First-principles data

Formula & System & Functional & Remark & Result \\
\hline
monoclinic gallium oxide & Tc incorporated on the Ga sublattice, lowest-energy configuration for each charge state & HSE & not checked against measurements & trace of the relaxation volume tensor for q = +2, EF at the VBM 3.3 Å3; ΔV_rel (q = +2, EF = EC) 18.1 Å3 \\
4H-SiC & Ta_Si, Si_k site, net magnetic moment 1 μB when the charge is 0 and 2 μB when it is -1 & HSE & - & mass-weighted atomic displacement between the relaxed 0 and -1 charge states 2.04 amu^½ Å; maximum displacement of any atom between the q = 0 and q = -1 geometries 0.14 angstrom \\
thermal ALD of Ir on Ir(111) from Ir(MeCp)(chd), then O2 & doses: 10 Pa for 2 s then 100 Pa for 10 s, with 5 s purges, chd: 1,3-cyclohexadiene & a mean-field microkinetic model on optB88-vdW//rev-vdW-DF2 (worse than guessing on published processes) & this model missed its lab check; the model has no sink for the precursor's carbon, so any that stays limits growth; self-limited growth & net GPC (Ir, 300 °C) 2.8 atoms/nm² \\
low-density a-InGaZnO4 model with ρ = 4.75 g·cm⁻³ & O atom (bonded to 2 In and 1 Ga; 3.54 Å from the defect) at interstitial H (charge -1; as a hydroxyl; nearest metals Ga at 2.5 Å, Zn at 2.5 Å, Ga at 2.9 Å, Zn at 2.9 Å and Zn at 3.2 Å) & HSE06 on r2SCAN geometries & such values missed their lab check; a learned potential made the glass; metals trap two of the electrons, and in HSE06 such forms are almost never as stable as charge +1; includes a lasting rearrangement of the glass & C_Q(¹⁷O) 5.02 MHz \\